{"formula": "interface between crystalline MoWN₂ and a-HfSiO₄, with 7 O/nm² at the interface", "xc": "r2SCAN meta-GGA", "remark": "a learned potential made the glass", "work function of the parted electrode [eV]": 5.073}
{"formula": "interface between Mo₃Tc and a-HfO₂", "xc": "r2SCAN meta-GGA", "remark": "a learned potential made the glass", "work function of the parted electrode [eV]": 4.076, "unrelaxed work of separation [J/m²]": 2.709}
{"formula": "interface between crystalline HfWC₂ and a-Al₂O₃, with 2 O/nm² at the interface", "xc": "r2SCAN meta-GGA", "remark": "a learned potential made the glass", "work function of the parted electrode [eV]": 5.159, "unrelaxed work of separation [J/m²]": 2.717}
{"formula": "interface between osmium and a-HfO₂", "xc": "r2SCAN meta-GGA", "remark": "a learned potential made the glass", "work function of the parted electrode [eV]": 4.878, "unrelaxed work of separation [J/m²]": 2.292}
{"formula": "largely disordered Be3W on amorphous Al2O3 with 2 O/nm² between them", "xc": "r2SCAN meta-GGA", "remark": "a learned potential made the glass", "work function of the parted electrode [eV]": 4.519, "unrelaxed work of separation [J/m²]": 3.231}
{"formula": "interface between crystalline W₃HfC₄ and a-Al₂O₃, with 2 O/nm² at the interface", "xc": "r2SCAN meta-GGA", "remark": "a learned potential made the glass", "work function of the parted electrode [eV]": 5.385, "unrelaxed work of separation [J/m²]": 2.695}
{"formula": "Co3Fe on amorphous Al2O3", "xc": "r2SCAN meta-GGA", "remark": "a learned potential made the glass", "work function of the parted electrode [eV]": 4.265, "unrelaxed work of separation [J/m²]": 1.753}
{"formula": "interface between crystalline HfScN₂ and a-HfO₂", "xc": "r2SCAN meta-GGA", "remark": "a learned potential made the glass", "work function of the parted electrode [eV]": 2.081, "unrelaxed work of separation [J/m²]": 2.182}
{"formula": "interface between Pt₃V and a-ZrO₂", "xc": "r2SCAN meta-GGA", "remark": "a learned potential made the glass", "work function of the parted electrode [eV]": 4.717, "unrelaxed work of separation [J/m²]": 2.321}
{"formula": "V on amorphous HfSiO4", "xc": "r2SCAN meta-GGA", "remark": "a learned potential made the glass", "work function of the parted electrode [eV]": 3.777, "unrelaxed work of separation [J/m²]": 2.350}
{"formula": "crystalline Nb3MoN4 on amorphous HfO2 with 7 O/nm² between them", "xc": "r2SCAN meta-GGA", "remark": "a learned potential made the glass", "work function of the parted electrode [eV]": 6.248}
{"formula": "crystalline AlTa on amorphous ZrO2", "xc": "r2SCAN meta-GGA", "remark": "a learned potential made the glass", "work function of the parted electrode [eV]": 4.270, "unrelaxed work of separation [J/m²]": 3.042}
{"formula": "interface between Pt₃Pb and a-Al₂O₃", "xc": "r2SCAN meta-GGA", "remark": "a learned potential made the glass", "work function of the parted electrode [eV]": 4.260, "unrelaxed work of separation [J/m²]": 0.650}
{"formula": "interface between CaPb and a-HfO₂", "xc": "r2SCAN meta-GGA", "remark": "a learned potential made the glass", "work function of the parted electrode [eV]": 2.792, "unrelaxed work of separation [J/m²]": 2.266}
{"formula": "Sr3Ca on amorphous HfO2", "xc": "r2SCAN meta-GGA", "remark": "a learned potential made the glass", "work function of the parted electrode [eV]": 2.637}
{"formula": "largely disordered BaHf on amorphous HfO2 with 7 O/nm² between them", "xc": "r2SCAN meta-GGA", "remark": "a learned potential made the glass", "work function of the parted electrode [eV]": 2.777}
{"formula": "interface between Ni₃Ir and a-HfO₂", "xc": "r2SCAN meta-GGA", "remark": "a learned potential made the glass", "work function of the parted electrode [eV]": 4.418, "unrelaxed work of separation [J/m²]": 1.983}
{"formula": "interface between Zr₃Pb and a-ZrO₂", "xc": "r2SCAN meta-GGA", "remark": "a learned potential made the glass", "work function of the parted electrode [eV]": 3.450, "unrelaxed work of separation [J/m²]": 2.902}
{"formula": "interface between largely disordered La₃Ru and a-HfO₂, with 4.5 O/nm² at the interface", "xc": "r2SCAN meta-GGA", "remark": "a learned potential made the glass", "work function of the parted electrode [eV]": 2.742}
{"formula": "crystalline HfTiN2 on amorphous HfO2 with 2 O/nm² between them", "xc": "r2SCAN meta-GGA", "remark": "a learned potential made the glass", "work function of the parted electrode [eV]": 4.830, "unrelaxed work of separation [J/m²]": 4.074}
{"formula": "Ir3Sb on amorphous HfSiO4", "xc": "r2SCAN meta-GGA", "remark": "a learned potential made the glass", "work function of the parted electrode [eV]": 4.559, "unrelaxed work of separation [J/m²]": 0.290}
{"formula": "interface between Sn₃Ni and a-HfO₂", "xc": "r2SCAN meta-GGA", "remark": "a learned potential made the glass", "work function of the parted electrode [eV]": 4.316, "unrelaxed work of separation [J/m²]": 0.482}
{"formula": "crystalline MoWC2 on amorphous HfO2 with 4.5 O/nm² between them", "xc": "r2SCAN meta-GGA", "remark": "a learned potential made the glass", "work function of the parted electrode [eV]": 5.479}
{"formula": "Ir3Nb on amorphous ZrO2", "xc": "r2SCAN meta-GGA", "remark": "a learned potential made the glass", "work function of the parted electrode [eV]": 4.450, "unrelaxed work of separation [J/m²]": 2.777}